First-principles data

Ca2AgZn2P3 [P63/mmc]
functional: r2SCAN
occupation n_4d per Ag atom: 9.8
occupied Ag 4d band center relative to the Fermi level: -6.09 eV
occupation n_3d per Zn atom: 10
occupied Zn 3d band center relative to the Fermi level: -8.26 eV
occupation n_3p per P atom: 4.8
occupied P 3p band center relative to the Fermi level: -3.60 eV

Fe1 Mg14 O16 Zn1 [P4/mmm]
functional: HSE06
theoretical VBM–CBM gap: 3.58 eV

Co1 Mn1 Pd6 [P4/mmm]
functional: r2SCAN
saturation magnetic polarisation J_s: 0.82 T
Fermi-level spin polarization: -53 %

Ga1 Nd1 Pd1 [Pnma]
functional: r2SCAN
reflectance (λ = 450 nm): 42 %
reflectance (λ = 550 nm): 49 %
reflectance (λ = 633 nm): 59 %
reflectance (λ = 650 nm): 59 %

Ni1 Pd6 Pt2 [C2/m]
functional: r2SCAN
local magnetic moment on Ni: 1.25 μB
local magnetic moment on Pt: 0.30 μB

Ru5 Ta6 V1 [Cmmm]
functional: r2SCAN
total magnetic moment per atom: 0.04 μ_B/atom

Cr1 K1 P2 S5 Se2 [C2]
functional: r²SCAN+rVV10
largest local spin moment inside an integration sphere: 2.74 μB

Ca1 Ga4 Pd2 Ru1 [R-3m]
functional: r2SCAN
ratio of absorption cross-section to particle volume for a small sphere suspended in water at wavelengths of 400 to 700 nm: 19 μm²/μm³
ratio of absorption cross-section to particle volume for a small sphere suspended in water at wavelengths of 700 to 1350 nm: 6.4 μm²/μm³

Rh3 Si2 [P-3m1]
functional: r2SCAN
bare intraband plasma frequency ħω_p: 5.44 eV
lowest of the three principal unscreened plasma energies: 4.79 eV
lowest plasmon energy: 21.66 eV
opaque-surface solar absorptance α_sol: 45 %
visible light transmission (VLT) through a 10 nm film: 28 %
spectral extent of optical hyperbolicity: 0.00 eV

Ag1 Au1 Cl4 [C2/c]
functional: r²SCAN+rVV10
electron effective mass m_e* at 18° from a: 0.67 m_0
m_e* at 18° from the ab-plane normal: 1.1 m_0
electron effective mass along b: 4.1 m_0

RbK3Zn2Sn2 [Pm]
functional: r²SCAN shifted to the HSE06 gap
theoretical absorption edge offset above E_g: 0.36 eV
direct optical absorption onset E_onset at 10 μm⁻¹: 1.80 eV
absorption coefficient at 589 nm from direct transitions: 37 per μm
theoretical maximum power conversion efficiency of a 0.5 μm thick solar cell from direct absorption: 15.9 %

Au2 Hf1 In1 [Fm-3m]
functional: r2SCAN
average QTAIM charge of Au: -1.18 e
average QTAIM charge of Hf: 1.80 e
average QTAIM charge of In: 0.55 e